First-principles data

1. cyclo[CH₂CH₂CH₂CHCHCH]* on Ru(0001): rev-vdW-DF2 shortest C–Ru bond length between adsorbate and surface 2.17 Å, shortest H–Ru bond length between adsorbate and surface 2.00 Å, d_max(C-C) within the adsorbate 1.52 Å